At the RPBE//rev-vdW-DF2 level, the bond-breaking step that turns adsorbed HCHO into adsorbed HCO plus hydrogen adatom on Si/Ti-terminated Ti5Si3(0001) (remark: not checked against measurements; the program warned about an electronic state) shows a reaction energy (each species adsorbed separately) of -0.95 eV.
At the optB88-vdW//rev-vdW-DF2 level, cyclo[C(CHCH)CHCHCHCH]* → CHCHCHCHCCHCH* on Rh(100) (remark: not checked against measurements) shows a reaction energy (each species adsorbed separately) of 0.37 eV.
According to HSE06-D3(BJ)//r2SCAN+rVV10, the etch step *TiF2 + *O + HF(g) + H2O(g) → *TiF2-F + *O-H + H2O(g) (HF splitting its H-F bond over TiF2 and O, with H2O as the proton's relay) on rutile TiO2(110) after surface fluorination to a terminal F coverage of 5.2/nm² and a bridging F coverage of 5.2/nm² (starting coordination of one Ti at the site: 4 O at 1.86, 1.90, 1.90, 2.02 Å + 2 F at 1.97, 1.97 Å, A_cell = 1.15 nm²) (remark: not checked against measurements; sensitive to the slab's thickness; the product is barely a minimum; the surface is metastable, as it has a lower form) has a reaction energy (from the separated reactants to the adsorbed products, before desorption) of 0.05 eV.
According to rev-vdW-DF2, the reaction TaCp(CO)3* → TaCp(CO)2* + CO* on N-terminated ε-TaN(10-11) (remark: this method puts whole depositions too far uphill; a pose with a barely broken bond is lower) has a reaction energy (each species adsorbed separately) of -0.35 eV.
According to HSE06-D3(BJ)//r2SCAN+rVV10, the etch step (*Ge)3GeBr + H(g) → (*Ge)2GeHBr + *Ge• (H• breaking the Ge-Ge back bond) on Ge(111), with one Br on each top Ge atom (1.25 nm² cell) (remark: not checked against measurements; its electronic state is in doubt) has a reaction energy (from the separated reactants to the product) of -0.51 eV.
At the r2SCAN on r2SCAN+rVV10 geometries level, the reaction Y-O + H2 → Y-H + H-O of one molecule with one Y-O bond in amorphous Y2O3 (at one 2.32 Å bond picked for a low transition state, with the attacked Y bonded to 6 O, and the leaving O to 3 Y at angles of 96° and 131° to the bond) (remark: the same calculation in r2SCAN+rVV10 missed its lab check on reaction energies; a learned potential made the glass; other bonds change too; the search is unsure in glasses with a metal) shows a reaction energy (from the free gas and the empty glass, negative if favourable) of 0.25 eV.
At the optB88-vdW//rev-vdW-DF2 level, the reaction Ir(MeCp)* → Ir(cyclo[C(CH2)CHCHCHCH])* + H* on Ir(100) (remark: this method puts whole depositions too far uphill; an adsorbate's ring lies on the surface, and has nearly left its metal) shows a reaction energy (each species adsorbed separately) of -0.38 eV.
According to r2SCAN+rVV10//rev-vdW-DF2, the reaction MoHCp2Cl* → MoCp2Cl* + H* on Mo(110) (remark: this method puts whole depositions too far uphill; an adsorbate's ring lies on the surface, and has nearly left its metal) has a reaction energy (each species adsorbed separately) of -0.05 eV.
According to r2SCAN+rVV10//rev-vdW-DF2, the reaction Ru(C2H4)F4* → RuF4* + C2H4* on Al/Ru-terminated RuAl(110) (remark: this method puts whole depositions too far uphill; the energy of spin polarization is rev-vdW-DF2's; the slab's lower magnetic state isn't used) has a reaction energy (each species adsorbed separately) of -0.53 eV.
At the RPBE//rev-vdW-DF2 level, cyclo[C(CHO)CHCHCHCH](ads) + O(ads) → cyclo[C(CO)CHCHCHCH](ads) + OH(ads) on Pt(111) (remark: not checked against measurements) shows a reaction energy (each species adsorbed separately) of -0.73 eV.
According to rev-vdW-DF2, the reaction AlH(dmap)* → AlH* + dmap* on Al/Cu-terminated θ-CuAl2(101) (dmap: 1-dimethylamino-2-propoxide) (remark: this method puts whole depositions too far uphill) has a reaction energy (each species adsorbed separately) of 0.55 eV.
According to RPBE//rev-vdW-DF2, the reaction Al(N(CH3)2)(Cp)* → Al(Cp)* + N(CH3)2* on Al-terminated NiAl(100) (remark: this method puts whole depositions too far uphill; an adsorbate's ring lies on the surface, and has nearly left its metal) has a reaction energy (each species adsorbed separately) of -0.01 eV.
According to r2SCAN+rVV10, the etch step (*Si)2(*SiH)GeH → the surface without it + GeH2(g) (GeH2 leaving, with its neighbour's H) on hydrogen-passivated Si0.5Ge0.5(100)-2×1 surface with a single H bonded to every dimer atom (at the Ge that starts bonded to H at 1.54, Si at 2.40, Si at 2.41 and Si at 2.44 Å, whose 2.41 Å bond breaks, whose 2.40 Å bond breaks, whose 2.44 Å bond breaks, 1.22 nm² cell) (remark: this method missed its lab check on desorption; for the first to leave a perfect terrace; one random arrangement of the alloy; other bonds change too) has a reaction energy (to the separated products) of 5.90 eV.
According to rev-vdW-DF2//r2SCAN+rVV10, the reaction OH* + N2H4 → NHNH2* + H2O (surface group's replacement) on hydroxylated wurtzite ZnO(0001), with 5.6 bridging OH per nm² (1.08 nm² cell) (remark: not checked against measurements; the polar slab has an unscreened field; the product isn't quite the equation's) has a reaction energy (from the separated reactants to the separated products) of -0.29 eV, a reaction energy (from the separated reactants to the adsorbed products, before desorption) of -1.29 eV and a desorption energy of the gaseous product of 1.00 eV.
According to r2SCAN+rVV10//rev-vdW-DF2, the reaction CH3O* → HCHO* + H* on Al/Cu-terminated η2-CuAl(001) (axes b < c < a) (remark: not checked against measurements) has a reaction energy (each species adsorbed separately) of 0.46 eV.
At the r2SCAN+rVV10//rev-vdW-DF2 level, the reaction H2* → 2 H* on Si-terminated MnP-type RhSi(011) (axes b < a < c) precovered with 12.6 Si per nm² (1.58 nm² cell) (remark: not checked against measurements; the search may have missed a lower arrangement of the layer) shows a reaction energy (each species adsorbed separately) of -0.88 eV.